Simulation summary

Task: estimate the HSE06 hybrid DFT result for I substituting for Te in Y4As3Te (Pmmm) (1 in 4) (remark: doubtful).
Answer: energy of substitution 1.4 eV

Q: What does r2SCAN meta-GGA give for the Se$_\text{C}$ defect in Nb$_3$Al$_2$C (P4$_1$32, cubic) (site fraction 1/4)?
A: The energy of substitution is 1.6 eV.

Q: What does mBEEF give for Pb substituting for Zr (site 1 of 3) in Zr5P2Se4 (C2/m) (1 in 15) (remark: doubtful: it includes the strain energy of another functional's geometry)?
A: The energy of substitution is 3.4 eV.

Q: What does r2SCAN+rVV10 give for the Co$_\text{Mn}$ defect in Sc$_2$MnRh$_5$B$_2$ (P4/mbm, tetragonal) (site fraction 1/4) (remark: not the ground state)?
A: The energy of substitution is 0.9 eV.

Task: estimate the HSE06 hybrid DFT result for Si substituting for Ga in In2GaAlSb4 (P-4m2) (1 in 4) (remark: doubtful: it includes the strain energy of another functional's geometry).
Answer: energy of substitution 1.6 eV

Q: What does DFT (PBEsol) give for Ba substituting for Sr in Sr2TiRuO6 (Fm-3m) (1 in 8)?
A: The energy of substitution is 0.1 eV.

Task: estimate the DFT (PBEsol) result for the Sb$_\text{Si}$ defect in chalcopyrite MgSiAs$_2$ (site fraction 1/16).
Answer: energy of substitution 1.5 eV

Task: estimate the r2SCAN meta-GGA result for As substituting for P (9-fold site) in MgCo6P4 (P-6m2) (1 in 12).
Answer: energy of substitution 1.5 eV

Task: estimate the HSE06 hybrid DFT result for the Cd$_\text{Sb}$ defect in Sc$_4$BiSb$_2$ (I-42d, tetragonal) (site fraction 1/8) (remark: doubtful: it includes the strain energy of another functional's geometry).
Answer: energy of substitution 2.1 eV

Task: estimate the DFT (PBEsol) result for the Ta$_\text{Zr}$ defect in Zr$_2$AgS$_4$ (I4$_1$/amd, tetragonal) (site fraction 1/8).
Answer: energy of substitution 1.9 eV

Q: What does DFT (PBEsol) give for the O$_\text{C}$ defect (next to 3 Hf and 3 W) in Hf$_2$Nb$_2$WC$_5$ (R3m, rhombohedral) (site fraction 1/20)?
A: The energy of substitution is -2.9 eV.

Q: What does r2SCAN+SOC give for the In$_\text{Ge}$ defect in BaNi$_3$Ge$_2$ (P6$_3$/mmc, hexagonal) (site fraction 1/12) (remark: doubtful: it includes the strain energy of another functional's geometry)?
A: The energy of substitution is 0.8 eV.